Relaxed structures from a DFT study of Ta on Si's site at the Si core of the basal 30° Shockley partial in SiC (P63mc)

They can include metastable forms and reference structures, such as a clean host or a free molecule. Learned potentials proposed many of the starting structures, and made any amorphous part.

The defect in the perfect supercell (C448Si447Ta, net moment 1 μB), relaxed in r2SCAN:
896
Lattice="18.6574 -20.1532 -1.5388 18.6574 20.1532 1.5388 0 0 12.3107" pbc="T T T"
Si 17.766 -17.624 0
C 17.767 -15.731 0
Si 15.991 -15.112 0
Si 21.324 -15.111 0
C 15.991 -13.224 0
C 21.323 -13.223 0
Si 14.214 -12.595 0
Si 19.546 -12.593 0
Si 24.877 -12.594 0
C 14.215 -10.7 0
C 19.546 -10.699 0
C 24.876 -10.7 0
Si 10.662 -10.078 0
Si 15.992 -10.076 0
Si 21.322 -10.076 0
Si 26.652 -10.077 0
C 10.663 -8.19 0
C 15.993 -8.188 0
C 21.322 -8.188 0
C 26.651 -8.189 0
Si 7.112 -7.56 -0.001
Si 12.44 -7.558 0
Si 17.769 -7.557 0
Si 23.099 -7.557 0
Si 28.428 -7.559 0
C 7.116 -5.666 -0.001
C 12.442 -5.664 0
C 17.77 -5.663 0
C 23.098 -5.663 0
C 28.427 -5.664 0
Si 5.342 -5.041 -0.003
Si 10.666 -5.04 0
Si 15.994 -5.039 0
Si 21.322 -5.039 0
Si 26.65 -5.04 0
Si 31.978 -5.041 0
C 5.368 -3.151 -0.013
C 10.669 -3.151 -0.001
C 15.994 -3.151 0
C 21.322 -3.151 0
C 26.649 -3.151 0
C 31.974 -3.152 -0.001
Si 3.6 -2.522 -0.017
Si 8.894 -2.52 -0.002
Si 14.218 -2.52 0
Si 19.546 -2.52 0
Si 24.874 -2.52 0
Si 30.2 -2.52 0
C 3.568 -0.621 -0.001
C 8.89 -0.625 -0.001
C 14.218 -0.625 0
C 19.546 -0.625 0
C 24.875 -0.625 0
C 30.204 -0.625 0
C 35.541 -0.623 -0.001
Si 10.666 -0.001 0
Si 15.994 -0.002 0
Si 21.322 -0.001 0
Si 26.651 -0.001 0
Si 31.981 -0.001 0
C 18.571 16.937 1.42
Si 20.435 -17.625 1.541
C 15.103 -15.738 1.539
C 20.434 -15.732 1.54
Si 18.656 -15.111 1.54
C 13.326 -13.227 1.539
C 18.657 -13.223 1.539
C 23.989 -13.224 1.54
Si 16.88 -12.593 1.539
Si 22.212 -12.594 1.539
C 11.55 -10.702 1.539
C 16.88 -10.699 1.539
C 22.211 -10.699 1.539
Si 13.327 -10.077 1.539
Si 18.657 -10.076 1.539
Si 23.987 -10.077 1.539
C 7.999 -8.191 1.539
C 13.328 -8.189 1.539
C 18.657 -8.188 1.539
C 23.987 -8.188 1.539
C 29.316 -8.19 1.539
Si 9.776 -7.559 1.539
Si 15.105 -7.557 1.539
Si 20.434 -7.557 1.539
Si 25.763 -7.558 1.539
C 9.779 -5.664 1.539
C 15.106 -5.663 1.539
C 20.434 -5.663 1.539
C 25.763 -5.663 1.539
C 31.091 -5.665 1.539
Si 8.003 -5.041 1.539
Si 13.33 -5.04 1.539
Si 18.658 -5.039 1.539
Si 23.986 -5.039 1.539
Si 29.315 -5.04 1.539
C 8.01 -3.152 1.539
C 13.331 -3.151 1.539
C 18.658 -3.151 1.539
C 23.986 -3.151 1.539
C 29.313 -3.151 1.539
Si 6.238 -2.519 1.538
Si 11.555 -2.52 1.539
Si 16.882 -2.52 1.539
Si 22.21 -2.52 1.539
Si 27.537 -2.52 1.539
Si 32.862 -2.52 1.539
C 6.228 -0.624 1.539
C 11.554 -0.625 1.539
C 16.882 -0.625 1.539
C 22.21 -0.625 1.539
C 27.539 -0.625 1.539
C 32.87 -0.625 1.539
C 0.91 -0.452 1.541
Si 2.7 0.046 1.54
Si 8.004 0 1.539
Si 13.33 -0.002 1.539
Si 18.658 -0.002 1.539
Si 23.987 -0.001 1.539
Si 29.316 -0.001 1.539
Si 34.649 -0.001 1.539
C 2.683 1.921 1.539
C 8.001 1.889 1.539
C 13.329 1.887 1.539
C 18.658 1.887 1.539
C 23.987 1.887 1.539
C 29.317 1.888 1.539
C 34.648 1.889 1.539
Si 4.456 2.535 1.539
Si 9.777 2.519 1.539
Si 15.105 2.517 1.539
Si 20.435 2.518 1.539
Si 25.764 2.518 1.539
Si 31.094 2.519 1.539
C 4.449 4.425 1.539
C 9.775 4.414 1.539
C 15.104 4.412 1.539
C 20.435 4.412 1.539
C 25.765 4.413 1.539
C 31.095 4.414 1.539
Si 7.998 5.038 1.539
Si 13.327 5.035 1.539
Si 18.658 5.035 1.539
Si 23.988 5.036 1.539
Si 29.318 5.037 1.539
C 7.996 6.927 1.539
C 13.326 6.924 1.539
C 18.657 6.923 1.539
C 23.988 6.925 1.539
C 29.319 6.926 1.539
Si 11.549 7.556 1.539
Si 16.88 7.553 1.539
Si 22.212 7.555 1.539
Si 27.542 7.556 1.539
C 16.879 9.448 1.539
C 22.212 9.45 1.538
C 11.548 9.45 1.539
C 27.543 9.451 1.539
Si 13.325 10.073 1.539
Si 18.657 10.07 1.538
Si 23.99 10.072 1.538
C 13.323 11.962 1.539
C 18.655 11.959 1.537
C 23.992 11.96 1.537
Si 15.1 12.59 1.538
Si 20.435 12.589 1.538
C 15.098 14.487 1.538
C 20.434 14.487 1.539
Si 18.64 15.073 1.514
Si 16.839 17.631 1.511
Si 18.661 -20.12 1.558
C 18.648 -18.237 1.551
Si 17.762 -17.62 3.085
C 17.765 -15.729 3.082
Si 15.989 -15.111 3.079
Si 21.323 -15.112 3.078
C 15.99 -13.224 3.078
C 21.323 -13.224 3.078
Si 14.214 -12.594 3.078
Si 19.546 -12.593 3.078
Si 24.877 -12.594 3.078
C 14.215 -10.7 3.078
C 19.546 -10.699 3.078
C 24.876 -10.7 3.078
Si 10.662 -10.078 3.078
Si 15.992 -10.077 3.078
Si 21.323 -10.076 3.078
Si 26.652 -10.077 3.078
C 10.663 -8.19 3.078
C 15.993 -8.188 3.078
C 21.322 -8.188 3.078
C 26.651 -8.189 3.078
Si 7.112 -7.56 3.078
Si 12.44 -7.558 3.078
Si 17.769 -7.557 3.078
Si 23.099 -7.557 3.078
Si 28.428 -7.559 3.078
C 7.116 -5.666 3.079
C 12.442 -5.664 3.078
C 17.77 -5.663 3.078
C 23.098 -5.663 3.078
C 28.427 -5.664 3.078
Si 5.342 -5.041 3.079
Si 10.666 -5.04 3.078
Si 15.994 -5.039 3.078
Si 21.322 -5.039 3.078
Si 26.65 -5.04 3.078
Si 31.978 -5.041 3.078
C 5.368 -3.151 3.09
C 10.669 -3.151 3.078
C 15.994 -3.151 3.078
C 21.322 -3.151 3.078
C 26.649 -3.151 3.078
C 31.974 -3.151 3.079
Si 3.599 -2.522 3.093
Si 8.894 -2.52 3.079
Si 14.218 -2.52 3.078
Si 19.546 -2.52 3.078
Si 24.874 -2.52 3.078
Si 30.2 -2.52 3.078
C 3.568 -0.622 3.079
C 8.89 -0.625 3.078
C 14.218 -0.625 3.078
C 19.546 -0.625 3.078
C 24.875 -0.625 3.078
C 30.204 -0.625 3.078
C 35.541 -0.622 3.08
Si 5.343 0.002 3.08
Si 10.666 -0.001 3.078
Si 15.994 -0.002 3.078
Si 21.322 -0.001 3.078
Si 26.651 -0.001 3.078
Si 31.981 -0.001 3.078
C 5.337 1.892 3.078
C 10.665 1.887 3.078
C 15.993 1.887 3.078
C 21.323 1.887 3.078
C 26.652 1.888 3.078
C 31.982 1.888 3.078
Si 7.113 2.521 3.079
Si 12.441 2.518 3.078
Si 17.77 2.517 3.078
Si 23.099 2.518 3.078
Si 28.429 2.519 3.078
Si 33.759 2.52 3.078
C 7.11 4.415 3.078
C 12.439 4.412 3.078
C 17.769 4.412 3.078
C 23.1 4.413 3.078
C 28.43 4.413 3.078
Si 5.334 5.042 3.079
Si 10.663 5.037 3.078
Si 15.992 5.035 3.078
Si 21.323 5.036 3.078
Si 26.653 5.037 3.078
Si 31.983 5.038 3.078
C 10.661 6.925 3.078
C 15.992 6.923 3.078
C 21.323 6.924 3.078
C 26.654 6.925 3.078
Si 8.884 7.557 3.078
Si 14.214 7.554 3.078
Si 19.546 7.554 3.078
Si 24.877 7.556 3.078
Si 30.207 7.557 3.078
C 14.213 9.449 3.078
C 19.546 9.449 3.078
C 8.883 9.452 3.078
C 24.878 9.45 3.078
Si 10.66 10.075 3.078
Si 15.99 10.07 3.078
Si 21.323 10.072 3.078
Si 26.655 10.074 3.078
C 15.988 11.959 3.078
C 21.325 11.961 3.078
Si 12.435 12.594 3.078
Si 17.764 12.586 3.078
Si 23.108 12.586 3.077
C 17.764 14.48 3.078
C 23.118 14.476 3.077
Si 15.987 15.111 3.078
Si 21.345 15.094 3.078
C 15.982 17.003 3.078
C 21.469 16.968 3.076
Ta 19.534 17.659 3.076
C 18.655 -18.263 4.617
Si 20.434 -17.633 4.617
C 15.101 -15.738 4.617
C 20.433 -15.738 4.616
Si 18.657 -15.111 4.618
C 13.326 -13.226 4.617
C 18.658 -13.223 4.618
C 23.988 -13.226 4.617
Si 16.88 -12.594 4.617
Si 22.212 -12.594 4.617
C 11.55 -10.701 4.617
C 16.881 -10.7 4.617
C 22.211 -10.7 4.617
Si 13.327 -10.077 4.617
Si 18.657 -10.076 4.617
Si 23.987 -10.077 4.617
C 7.999 -8.19 4.617
C 13.328 -8.189 4.617
C 18.657 -8.188 4.617
C 23.987 -8.188 4.617
C 29.316 -8.19 4.617
Si 9.776 -7.559 4.617
Si 15.105 -7.557 4.617
Si 20.434 -7.557 4.617
Si 25.763 -7.558 4.617
C 9.778 -5.664 4.617
C 15.106 -5.663 4.617
C 20.434 -5.663 4.617
C 25.762 -5.663 4.616
C 31.09 -5.665 4.617
Si 8.003 -5.04 4.618
Si 13.33 -5.04 4.617
Si 18.658 -5.039 4.617
Si 23.986 -5.039 4.616
Si 29.314 -5.04 4.617
C 8.012 -3.151 4.622
C 13.331 -3.151 4.617
C 18.658 -3.151 4.616
C 23.986 -3.151 4.616
C 29.312 -3.151 4.617
Si 6.24 -2.518 4.624
Si 11.556 -2.52 4.617
Si 16.882 -2.52 4.617
Si 22.21 -2.52 4.616
Si 27.536 -2.52 4.617
Si 32.851 -2.521 4.625
C 0.889 -0.627 4.62
C 6.229 -0.623 4.62
C 11.554 -0.625 4.617
C 16.882 -0.625 4.616
C 22.21 -0.625 4.616
C 27.539 -0.625 4.617
C 32.867 -0.625 4.618
Si 2.67 -0.001 4.615
Si 8.004 0 4.618
Si 13.33 -0.002 4.617
Si 18.658 -0.002 4.617
Si 23.987 -0.001 4.616
Si 29.315 -0.001 4.617
Si 34.646 0.002 4.619
C 2.666 1.889 4.616
C 8.001 1.889 4.617
C 13.329 1.887 4.617
C 18.658 1.887 4.617
C 23.987 1.887 4.616
C 29.317 1.888 4.617
C 34.646 1.891 4.619
Si 4.444 2.52 4.616
Si 9.777 2.519 4.617
Si 15.105 2.518 4.617
Si 20.435 2.518 4.617
Si 25.764 2.518 4.617
Si 31.093 2.519 4.617
C 4.443 4.415 4.616
C 9.775 4.413 4.617
C 15.104 4.412 4.617
C 20.435 4.412 4.616
C 25.765 4.413 4.617
C 31.095 4.414 4.617
Si 7.998 5.038 4.617
Si 13.327 5.035 4.617
Si 18.658 5.035 4.616
Si 23.988 5.036 4.617
Si 29.318 5.037 4.617
C 7.996 6.926 4.617
C 13.326 6.924 4.616
C 18.657 6.923 4.616
C 23.988 6.925 4.617
C 29.319 6.926 4.617
Si 11.549 7.556 4.617
Si 16.88 7.553 4.617
Si 22.212 7.555 4.617
Si 27.542 7.556 4.617
C 16.879 9.448 4.617
C 22.212 9.45 4.617
C 11.548 9.45 4.617
C 27.543 9.451 4.617
Si 13.325 10.073 4.617
Si 18.657 10.07 4.617
Si 23.99 10.072 4.617
C 13.323 11.962 4.617
C 18.655 11.959 4.619
C 23.992 11.96 4.618
Si 15.1 12.591 4.617
Si 20.435 12.589 4.617
C 15.098 14.487 4.617
C 20.434 14.488 4.616
Si 18.641 15.075 4.641
Si 16.838 17.632 4.645
C 18.571 16.94 4.734
Si 17.767 -17.632 6.156
C 17.768 -15.737 6.155
Si 15.991 -15.114 6.156
Si 21.323 -15.115 6.155
C 15.992 -13.226 6.155
C 21.323 -13.226 6.155
Si 14.215 -12.595 6.155
Si 19.547 -12.593 6.155
Si 24.877 -12.596 6.155
C 14.215 -10.701 6.155
C 19.546 -10.699 6.155
C 24.876 -10.701 6.155
Si 10.662 -10.078 6.156
Si 15.992 -10.077 6.155
Si 21.323 -10.076 6.155
Si 26.652 -10.078 6.155
C 10.663 -8.19 6.156
C 15.993 -8.188 6.155
C 21.322 -8.188 6.155
C 26.651 -8.189 6.155
Si 7.109 -7.558 6.155
Si 12.44 -7.558 6.156
Si 17.77 -7.557 6.155
Si 23.099 -7.557 6.155
Si 28.427 -7.559 6.155
C 7.11 -5.663 6.155
C 12.442 -5.664 6.156
C 17.77 -5.663 6.155
C 23.099 -5.663 6.155
C 28.425 -5.664 6.155
Si 5.333 -5.039 6.155
Si 10.666 -5.04 6.156
Si 15.994 -5.039 6.155
Si 21.322 -5.039 6.155
Si 26.649 -5.04 6.155
Si 31.974 -5.042 6.157
C 10.67 -3.151 6.157
C 15.995 -3.151 6.155
C 21.322 -3.151 6.155
C 26.648 -3.151 6.155
C 31.966 -3.153 6.161
C 5.336 -3.15 6.155
Si 3.558 -2.519 6.157
Si 8.895 -2.52 6.158
Si 14.219 -2.52 6.155
Si 19.546 -2.52 6.155
Si 24.873 -2.52 6.155
Si 30.195 -2.52 6.158
C 3.558 -0.625 6.156
C 8.891 -0.625 6.157
C 14.218 -0.625 6.155
C 19.546 -0.625 6.155
C 24.874 -0.625 6.155
C 30.202 -0.625 6.156
C 35.535 -0.626 6.156
Si -0.002 0 6.158
Si 5.335 0 6.156
Si 10.667 -0.001 6.156
Si 15.994 -0.002 6.155
Si 21.323 -0.001 6.155
Si 26.651 -0.001 6.155
Si 31.979 -0.001 6.156
C 5.333 1.889 6.155
C 10.665 1.887 6.156
C 15.994 1.887 6.155
C 21.323 1.887 6.155
C 26.652 1.888 6.155
C 31.98 1.888 6.156
Si 7.11 2.519 6.155
Si 12.441 2.518 6.156
Si 17.77 2.517 6.155
Si 23.099 2.518 6.155
Si 28.428 2.519 6.155
Si 33.757 2.52 6.157
C 7.109 4.414 6.155
C 12.439 4.412 6.155
C 17.769 4.412 6.155
C 23.1 4.413 6.155
C 28.429 4.413 6.155
Si 5.331 5.038 6.155
Si 10.662 5.037 6.156
Si 15.992 5.035 6.155
Si 21.323 5.036 6.155
Si 26.653 5.037 6.155
Si 31.982 5.038 6.156
C 10.661 6.925 6.155
C 15.992 6.923 6.155
C 21.323 6.924 6.155
C 26.654 6.925 6.155
Si 8.884 7.557 6.156
Si 14.214 7.554 6.155
Si 19.546 7.554 6.155
Si 24.877 7.556 6.156
Si 30.207 7.557 6.156
C 14.212 9.447 6.155
C 19.546 9.448 6.155
C 24.878 9.45 6.156
C 8.883 9.451 6.155
Si 10.66 10.074 6.155
Si 15.988 10.068 6.156
Si 21.323 10.072 6.155
Si 26.655 10.074 6.156
C 15.985 11.954 6.156
C 21.324 11.962 6.156
Si 12.435 12.593 6.155
Si 17.761 12.577 6.163
Si 23.101 12.594 6.155
C 17.752 14.461 6.173
C 23.102 14.49 6.154
Si 15.98 15.106 6.162
Si 21.324 15.113 6.155
C 15.957 16.997 6.174
C 21.324 17.003 6.154
Si 19.537 17.627 6.183
C 18.655 -18.263 7.694
Si 20.434 -17.633 7.694
C 15.101 -15.738 7.694
C 20.434 -15.738 7.694
Si 18.657 -15.111 7.693
C 13.326 -13.226 7.694
C 18.658 -13.223 7.693
C 23.988 -13.226 7.694
Si 16.88 -12.594 7.694
Si 22.212 -12.594 7.694
C 11.55 -10.702 7.694
C 16.881 -10.7 7.694
C 22.211 -10.7 7.694
Si 13.327 -10.077 7.694
Si 18.657 -10.076 7.694
Si 23.987 -10.077 7.694
C 7.998 -8.189 7.694
C 13.328 -8.189 7.694
C 18.657 -8.188 7.694
C 23.987 -8.188 7.694
C 29.315 -8.191 7.694
Si 9.775 -7.558 7.694
Si 15.105 -7.558 7.694
Si 20.434 -7.557 7.694
Si 25.763 -7.558 7.694
C 9.776 -5.663 7.694
C 15.106 -5.663 7.694
C 20.434 -5.663 7.694
C 25.762 -5.663 7.694
C 31.086 -5.666 7.694
Si 8 -5.039 7.694
Si 13.33 -5.04 7.694
Si 18.658 -5.039 7.694
Si 23.986 -5.039 7.694
Si 29.311 -5.04 7.694
C 8.002 -3.15 7.694
C 13.333 -3.151 7.694
C 18.659 -3.151 7.694
C 23.986 -3.151 7.694
C 29.306 -3.152 7.694
Si 6.225 -2.519 7.694
Si 11.558 -2.52 7.694
Si 16.883 -2.52 7.694
Si 22.21 -2.52 7.694
Si 27.534 -2.52 7.694
Si 32.861 -2.522 7.694
C 0.889 -0.626 7.695
C 6.224 -0.624 7.694
C 11.555 -0.625 7.694
C 16.882 -0.625 7.694
C 22.21 -0.625 7.694
C 27.538 -0.625 7.694
C 32.868 -0.626 7.694
Si 2.667 -0.001 7.694
Si 8.001 -0.001 7.694
Si 13.331 -0.002 7.694
Si 18.658 -0.002 7.694
Si 23.986 -0.001 7.694
Si 29.314 -0.001 7.694
Si 34.645 -0.001 7.695
C 2.666 1.888 7.694
C 7.999 1.888 7.694
C 13.329 1.887 7.694
C 18.658 1.887 7.694
C 23.987 1.887 7.694
C 29.316 1.888 7.694
C 34.647 1.888 7.695
Si 4.443 2.519 7.694
Si 9.775 2.519 7.694
Si 15.105 2.518 7.694
Si 20.435 2.518 7.694
Si 25.764 2.518 7.694
Si 31.092 2.519 7.694
C 4.442 4.414 7.694
C 9.774 4.413 7.694
C 15.104 4.412 7.694
C 20.435 4.412 7.694
C 25.765 4.413 7.694
C 31.094 4.414 7.694
Si 7.997 5.037 7.694
Si 13.327 5.035 7.694
Si 18.658 5.035 7.694
Si 23.988 5.036 7.694
Si 29.317 5.037 7.694
C 7.996 6.926 7.694
C 13.326 6.923 7.694
C 18.657 6.923 7.694
C 23.988 6.925 7.694
C 29.318 6.926 7.694
Si 11.549 7.555 7.694
Si 16.88 7.553 7.694
Si 22.212 7.555 7.694
Si 27.542 7.557 7.694
C 11.548 9.45 7.694
C 16.88 9.447 7.694
C 22.212 9.45 7.694
C 27.543 9.451 7.694
Si 13.324 10.072 7.694
Si 18.658 10.068 7.695
Si 23.989 10.075 7.694
C 13.322 11.96 7.695
C 18.657 11.954 7.697
C 23.989 11.964 7.694
Si 15.098 12.589 7.695
Si 20.433 12.591 7.694
C 15.092 14.484 7.697
C 20.432 14.488 7.693
Si 18.651 15.105 7.698
C 18.649 16.996 7.711
Si 16.869 17.631 7.699
Si 17.763 -17.62 9.227
C 17.765 -15.729 9.229
Si 15.989 -15.111 9.232
Si 21.323 -15.112 9.232
C 15.99 -13.224 9.233
C 21.323 -13.224 9.232
Si 14.214 -12.594 9.233
Si 19.546 -12.593 9.233
Si 24.877 -12.594 9.232
C 14.215 -10.7 9.233
C 19.546 -10.699 9.233
C 24.876 -10.7 9.233
Si 10.662 -10.078 9.233
Si 15.992 -10.076 9.233
Si 21.323 -10.076 9.233
Si 26.652 -10.078 9.233
C 10.663 -8.19 9.233
C 15.993 -8.188 9.233
C 21.322 -8.188 9.233
C 26.651 -8.189 9.233
Si 7.109 -7.558 9.233
Si 12.44 -7.558 9.233
Si 17.77 -7.557 9.233
Si 23.099 -7.557 9.233
Si 28.427 -7.559 9.233
C 7.111 -5.663 9.233
C 12.442 -5.664 9.233
C 17.77 -5.663 9.233
C 23.099 -5.663 9.233
C 28.425 -5.664 9.234
Si 5.333 -5.039 9.233
Si 10.666 -5.04 9.232
Si 15.994 -5.039 9.233
Si 21.322 -5.039 9.233
Si 26.649 -5.04 9.233
Si 31.974 -5.042 9.231
C 10.67 -3.151 9.231
C 15.995 -3.151 9.233
C 21.322 -3.151 9.233
C 26.648 -3.151 9.234
C 31.967 -3.153 9.228
C 5.337 -3.15 9.232
Si 3.558 -2.519 9.231
Si 8.895 -2.52 9.23
Si 14.219 -2.52 9.233
Si 19.546 -2.52 9.233
Si 24.873 -2.52 9.233
Si 30.195 -2.52 9.231
C 3.558 -0.625 9.233
C 8.891 -0.625 9.232
C 14.218 -0.625 9.233
C 19.546 -0.625 9.233
C 24.874 -0.625 9.233
C 30.202 -0.625 9.233
C 35.535 -0.626 9.233
Si -0.002 0 9.232
Si 5.335 0 9.232
Si 10.667 -0.001 9.232
Si 15.994 -0.002 9.233
Si 21.322 -0.001 9.233
Si 26.651 -0.001 9.233
Si 31.979 -0.001 9.233
C 5.333 1.889 9.233
C 10.665 1.887 9.233
C 15.994 1.887 9.233
C 21.323 1.887 9.233
C 26.652 1.888 9.233
C 31.981 1.888 9.233
Si 7.11 2.519 9.233
Si 12.441 2.518 9.233
Si 17.77 2.517 9.233
Si 23.099 2.518 9.233
Si 28.428 2.519 9.233
Si 33.757 2.52 9.232
C 7.109 4.414 9.233
C 12.439 4.412 9.233
C 17.77 4.412 9.233
C 23.1 4.412 9.233
C 28.429 4.413 9.233
Si 5.331 5.038 9.233
Si 10.662 5.037 9.233
Si 15.992 5.035 9.233
Si 21.323 5.035 9.233
Si 26.653 5.037 9.233
Si 31.982 5.038 9.233
C 10.661 6.925 9.233
C 15.992 6.923 9.233
C 21.324 6.923 9.233
C 26.653 6.926 9.233
Si 8.884 7.557 9.233
Si 14.214 7.554 9.233
Si 19.547 7.552 9.233
Si 24.877 7.556 9.233
Si 30.207 7.557 9.233
C 14.213 9.448 9.233
C 19.547 9.445 9.233
C 8.883 9.451 9.233
C 24.877 9.451 9.233
Si 10.659 10.074 9.233
Si 15.99 10.07 9.233
Si 21.323 10.073 9.233
Si 26.654 10.075 9.233
C 15.989 11.958 9.233
C 21.323 11.962 9.233
Si 12.433 12.592 9.233
Si 17.765 12.587 9.233
Si 23.1 12.595 9.233
C 17.762 14.481 9.233
C 23.1 14.49 9.233
Si 15.984 15.108 9.233
Si 21.322 15.112 9.233
C 15.98 16.998 9.233
C 21.323 17.002 9.233
Si 19.544 17.631 9.233
Si 18.661 -20.121 10.756
C 18.649 -18.237 10.76
Si 20.435 -17.625 10.77
C 15.103 -15.738 10.772
C 20.434 -15.732 10.771
Si 18.656 -15.111 10.77
C 13.326 -13.227 10.772
C 18.657 -13.223 10.772
C 23.989 -13.224 10.771
Si 16.88 -12.593 10.772
Si 22.212 -12.594 10.771
C 11.55 -10.702 10.772
C 16.88 -10.699 10.772
C 22.211 -10.699 10.772
Si 13.327 -10.077 10.772
Si 18.657 -10.076 10.772
Si 23.987 -10.077 10.772
C 7.999 -8.19 10.771
C 13.328 -8.189 10.772
C 18.657 -8.188 10.772
C 23.987 -8.188 10.772
C 29.316 -8.19 10.772
Si 9.776 -7.559 10.771
Si 15.105 -7.557 10.772
Si 20.434 -7.557 10.772
Si 25.763 -7.558 10.772
C 9.779 -5.664 10.771
C 15.106 -5.663 10.772
C 20.434 -5.663 10.772
C 25.762 -5.663 10.772
C 31.09 -5.665 10.772
Si 8.003 -5.04 10.77
Si 13.33 -5.04 10.772
Si 18.658 -5.039 10.772
Si 23.986 -5.039 10.772
Si 29.314 -5.04 10.772
C 8.012 -3.151 10.766
C 13.331 -3.151 10.772
C 18.658 -3.151 10.772
C 23.985 -3.151 10.772
C 29.312 -3.151 10.772
Si 6.241 -2.518 10.764
Si 11.556 -2.52 10.771
Si 16.882 -2.52 10.772
Si 22.21 -2.52 10.772
Si 27.536 -2.52 10.772
Si 32.851 -2.521 10.764
C 0.89 -0.628 10.77
C 6.229 -0.623 10.769
C 11.554 -0.625 10.771
C 16.882 -0.625 10.772
C 22.21 -0.625 10.772
C 27.539 -0.625 10.772
C 32.868 -0.625 10.771
Si 2.67 -0.001 10.773
Si 8.004 0 10.77
Si 13.33 -0.002 10.772
Si 18.658 -0.002 10.772
Si 23.987 -0.001 10.772
Si 29.315 -0.001 10.772
Si 34.646 0.001 10.77
C 2.666 1.889 10.773
C 8.001 1.889 10.771
C 13.329 1.887 10.772
C 18.658 1.887 10.772
C 23.987 1.887 10.772
C 29.317 1.888 10.772
C 34.646 1.891 10.77
Si 4.444 2.521 10.772
Si 9.777 2.519 10.771
Si 15.105 2.517 10.772
Si 20.435 2.518 10.772
Si 25.764 2.518 10.772
Si 31.093 2.519 10.772
C 4.443 4.415 10.772
C 9.775 4.413 10.772
C 15.104 4.412 10.772
C 20.435 4.412 10.772
C 25.765 4.413 10.772
C 31.095 4.414 10.772
Si 7.998 5.038 10.771
Si 13.327 5.035 10.772
Si 18.658 5.035 10.772
Si 23.988 5.036 10.772
Si 29.318 5.037 10.772
C 7.996 6.926 10.771
C 13.326 6.924 10.772
C 18.657 6.923 10.772
C 23.988 6.925 10.772
C 29.319 6.926 10.772
Si 11.549 7.555 10.772
Si 16.88 7.553 10.772
Si 22.212 7.555 10.772
Si 27.542 7.557 10.772
C 11.547 9.45 10.772
C 16.88 9.447 10.772
C 22.212 9.45 10.771
C 27.543 9.451 10.771
Si 13.324 10.072 10.772
Si 18.658 10.068 10.77
Si 23.989 10.075 10.772
C 13.322 11.96 10.771
C 18.658 11.954 10.769
C 23.989 11.964 10.771
Si 15.098 12.589 10.771
Si 20.433 12.591 10.772
C 15.092 14.483 10.769
C 20.432 14.488 10.772
Si 18.651 15.105 10.768
C 18.65 16.995 10.755
Si 16.87 17.63 10.768
Si 5.343 0.002 12.308
C 5.337 1.892 12.31
C 10.665 1.887 12.31
C 15.993 1.887 12.311
C 21.323 1.887 12.311
C 26.652 1.887 12.311
C 31.982 1.888 12.311
Si 7.113 2.521 12.31
Si 12.441 2.518 12.311
Si 17.77 2.517 12.311
Si 23.099 2.518 12.311
Si 28.429 2.519 12.311
Si 33.759 2.52 12.31
C 7.11 4.415 12.31
C 12.439 4.412 12.311
C 17.769 4.412 12.311
C 23.1 4.413 12.311
C 28.43 4.413 12.311
Si 5.334 5.042 12.309
Si 10.663 5.037 12.311
Si 15.992 5.035 12.311
Si 21.323 5.036 12.311
Si 26.653 5.037 12.311
Si 31.983 5.038 12.311
C 10.661 6.925 12.311
C 15.991 6.923 12.311
C 21.323 6.924 12.31
C 26.654 6.925 12.311
Si 8.884 7.557 12.311
Si 14.214 7.553 12.311
Si 19.546 7.554 12.311
Si 24.877 7.556 12.31
Si 30.207 7.557 12.311
C 14.212 9.447 12.311
C 19.546 9.448 12.31
C 24.878 9.45 12.31
C 8.883 9.451 12.311
Si 10.659 10.074 12.311
Si 15.988 10.068 12.31
Si 21.323 10.072 12.31
Si 26.655 10.074 12.31
C 15.984 11.954 12.31
C 21.324 11.961 12.31
Si 12.435 12.593 12.311
Si 17.761 12.576 12.302
Si 23.101 12.594 12.311
C 17.751 14.46 12.292
C 23.102 14.49 12.311
Si 15.98 15.105 12.304
Si 21.324 15.113 12.311
C 15.957 16.997 12.292
C 21.324 17.003 12.311
Si 19.537 17.626 12.283
